* Rb2SnTeO6 in P-31c: r2SCAN meta-GGA density 5.11 g/cm3, atomisation energy per atom 4.03 eV per atom
* Zr-Co-Bi compound ZrCoBi in F-43m: DFT (PBE) density 9.90 g/cm3, E_compound − E_competing phases -119 meV atom⁻¹, atomisation energy per atom 5.01 eV per atom
* Rb3Ca2Br7 in I4/mmm: r²SCAN+rVV10 density 3.36 g/cm3, E_compound − E_competing phases 35 meV atom⁻¹, atomisation energy per atom 3.59 eV per atom
* FeIr in Pm-3m: r2SCAN meta-GGA density 15.41 g/cm3, E_compound − E_competing phases -58 meV atom⁻¹, atomisation energy per atom 6.09 eV per atom, D(EF) 0.24 per eV per atom
* lithium manganese oxide (LiMnO2) in I41/a: r²SCAN+U density 4.24 g/cm3, E_compound − E_competing phases 37 meV atom⁻¹; vs observed: LiMnO2 (orthorhombic, Pmmn): density = 4.2 g/cm³
* barium aluminum germanide (Ba3Al2Ge3) in P-62m: r2SCAN meta-GGA density 4.55 g/cm3, E_compound − E_competing phases 37 meV atom⁻¹, atomisation energy per atom 3.69 eV per atom, D(EF) 0.40 per eV per atom
* CaTiH3 in Pm-3m: DFT (PBE) density 2.74 g/cm3, E_compound − E_competing phases 121 meV atom⁻¹, atomisation energy per atom 3.17 eV per atom
* lutetium nickel phosphide (LuNiP) in Pnma: r2SCAN meta-GGA density 9.75 g/cm3, E_compound − E_competing phases 84 meV atom⁻¹, atomisation energy per atom 5.33 eV per atom, D(EF) 0.08 per eV per atom
* KCoF4 in Cmc21: r²SCAN+U density 3.35 g/cm3, E_compound − E_competing phases 31 meV atom⁻¹
* rock-salt EuTe: DFT (PBE) density 6.64 g/cm3, E_compound − E_competing phases -376 meV atom⁻¹, atomisation energy per atom 3.87 eV per atom, D(EF) 0.31 per eV per atom; vs observed: density = 6.48 g/cm³
* Li-Mg compound Li2Mg in I4/mmm: r2SCAN meta-GGA density 1.04 g/cm3, E_compound − E_competing phases 2 meV atom⁻¹, atomisation energy per atom 1.66 eV per atom, D(EF) 0.47 per eV per atom
* Re-Ni compound ReNi2 in P63/mmc: r2SCAN meta-GGA density 14.54 g/cm3, E_compound − E_competing phases 85 meV atom⁻¹, atomisation energy per atom 5.58 eV per atom, D(EF) 0.81 per eV per atom
* chalcopyrite BeCN2 in I-42d: DFT (PBE) density 3.29 g/cm3, atomisation energy per atom 5.89 eV per atom
* calcium aluminum chloride (CaAl2Cl8) in C2/c: r²SCAN+rVV10 density 2.12 g/cm3, E_compound − E_competing phases 5 meV atom⁻¹, atomisation energy per atom 3.95 eV per atom
* barium manganese platinum oxide (Ba8Mn13Pt3O40) in P2/m: r²SCAN+U density 6.02 g/cm3, E_compound − E_competing phases 37 meV atom⁻¹
* Li2Mg2GeO5 in P21: DFT (PBEsol) density 3.21 g/cm3
* europium rhenium osmium boride (EuRe2Os2B4) in P-4: r2SCAN meta-GGA density 13.63 g/cm3, E_compound − E_competing phases 48 meV atom⁻¹, atomisation energy per atom 6.82 eV per atom, D(EF) 0.36 per eV per atom
* Cs2MnF5 in P4/mmm: r²SCAN+U+rVV10 density 4.11 g/cm3, E_compound − E_competing phases -21 meV atom⁻¹
* K2NaCrAs2 in C2/m: r2SCAN meta-GGA density 2.86 g/cm3, E_compound − E_competing phases 28 meV atom⁻¹, atomisation energy per atom 2.45 eV per atom, D(EF) 0.27 per eV per atom
* lithium cobalt chromium oxide (Li2CoCrO4) in R-3m: PBE+U density 4.55 g/cm3
* Rb2SrSbI in P4/nmm: optB86b-vdW density 3.58 g/cm3, E_compound − E_competing phases 58 meV atom⁻¹
* monoclinic NbTe2 in C2/m: r²SCAN+rVV10 density 7.23 g/cm3, E_compound − E_competing phases -52 meV atom⁻¹, atomisation energy per atom 4.47 eV per atom, D(EF) 0.36 per eV per atom; vs observed: density = 7.6 g/cm³
* RbSm(CO3)2 in C2/c: r²SCAN+rVV10 density 4.28 g/cm3, E_compound − E_competing phases -42 meV atom⁻¹
* B3O4Cl in I41: DFT (PBE) density 1.12 g/cm3, atomisation energy per atom 6.21 eV per atom
* rock-salt LaTe in Fm-3m: DFT (PBEsol) density 6.78 g/cm3, D(EF) 0.72 per eV per atom; vs observed: density = 6.68 g/cm³ (cubic, theoretical density)
* CrPS3 in P31m: r2SCAN meta-GGA density 2.99 g/cm3, E_compound − E_competing phases 74 meV atom⁻¹, atomisation energy per atom 3.73 eV per atom
* CsCrCl2F in P3121: r2SCAN meta-GGA density 3.94 g/cm3, E_compound − E_competing phases 113 meV atom⁻¹, atomisation energy per atom 3.62 eV per atom
* lanthanum osmium oxide (La3Os2O10) in C2/m: DFT (PBE) density 7.89 g/cm3, E_compound − E_competing phases -33 meV atom⁻¹, atomisation energy per atom 6.37 eV per atom, D(EF) 0.15 per eV per atom
* lead iron osmium oxide (Pb2FeOsO6) in I4/m: r²SCAN+U density 10.10 g/cm3
* Sm-Mg-Bi compound Sm5MgBi3 in P63/mcm: r2SCAN meta-GGA density 8.90 g/cm3, E_compound − E_competing phases 90 meV atom⁻¹, D(EF) 0.95 per eV per atom
* (SO2)(SCl3)(SO3Cl) in P1: rev-vdW-DF2 density 2.11 g/cm3, E_compound − E_competing phases 55 meV atom⁻¹
* zinc-blende CuI: r²SCAN+rVV10 density 5.91 g/cm3, atomisation energy per atom 2.96 eV per atom; vs observed: density = 5.62 g/cm³ (marshite, 298 K), cohesive energy = 2.66 eV per atom (heats of formation)